RPBE on r2SCAN geometries predicts that dissolved Co in Ni2Al3 (P-3m1) (rich limits set by the pure elements or spontaneous vacancies, ignoring other compounds) (remark: the same calculation in r2SCAN missed its lab check) has an equilibrium activation energy for diffusion by the Ni vacancy mechanism, relative to its most stable site (Ni-rich limit) of 4.45 eV and an activation energy for Ni-vacancy-mediated diffusion at equilibrium under Al-rich conditions, referenced to the most stable site of 2.96 eV.
RPBE on r2SCAN geometries predicts that Re impurity in cubic trinickel silicide (Ni3Si) (Pm-3m) (rich limits from the elemental reference phases or the onset of spontaneous vacancy formation, neglecting secondary compound phases) (remark: the same calculation in r2SCAN missed its lab check) has an equilibrium activation energy for diffusion by the Ni vacancy mechanism, relative to its most stable site (Ni-rich limit) of 3.31 eV and an activation energy for Ni-vacancy-mediated diffusion at equilibrium under Si-rich conditions, referenced to the most stable site of 1.74 eV.